Task: estimate the PET-OMat-S (machine-learned potential) result for NiSn4Sb5 (space group Fmmm).
Answer: cell volume per atom 27.3 Å³/atom

Task: estimate the r²SCAN result for WMoCuYO8 (space group P1, No. 1).
Answer: cell volume per atom 12.8 Å³/atom

Task: estimate the PBEsol result for Y6AsS5 (space group C2/m, No. 12).
Answer: cell volume per atom 20.9 Å³/atom

Q: What does r2SCAN+rVV10 give for InClBr2 (space group P1, No. 1)?
A: The cell volume per atom is 29.6 Å³/atom.

Task: estimate the PET-OMat-S (machine-learned potential) result for CdMgS2 (space group Pmc21, No. 26).
Answer: cell volume per atom 24.6 Å³/atom

Q: What does PBEsol give for Pb3Sc4O9 (space group R-3m)?
A: The cell volume per atom is 13.7 Å³/atom.

Q: What does PBEsol give for Bi2MgBa2 (space group Cmc21, No. 36)?
A: The cell volume per atom is 38.9 Å³/atom.

Q: What does PET-MAD-S 1.6 (machine-learned potential) give for In5P2As3 (space group C2, No. 5)?
A: The cell volume per atom is 27.3 Å³/atom.

Q: What does HSE06 give for TlCO2H (space group Pnna)?
A: The cell volume per atom is 17.6 Å³/atom.

Task: estimate the PBEsol result for Zr5S2 (space group C2/c, No. 15).
Answer: cell volume per atom 18.9 Å³/atom

Q: What does r²SCAN give for 3R-CaGe2?
A: The cell volume per atom is 23.9 Å³/atom.

Q: What does HSE06 give for AgRaSF (space group P4/nmm, No. 129)?
A: The cell volume per atom is 22.5 Å³/atom.

Q: What does PBEsol give for NbFeBa2O6 (space group Fm-3m, No. 225) (remark: not the ground state)?
A: The cell volume per atom is 13.2 Å³/atom.

Q: What does PBEsol give for Ga2InTlPd8Nb4 (space group Fmmm, No. 69)?
A: The cell volume per atom is 15.9 Å³/atom.

Q: What does PBEsol give for ZrGe2O6 (space group P-31m, No. 162)?
A: The cell volume per atom is 10.5 Å³/atom.

Q: What does r²SCAN give for CuFe2Zr2 (space group C2/c, No. 15)?
A: The cell volume per atom is 15.4 Å³/atom.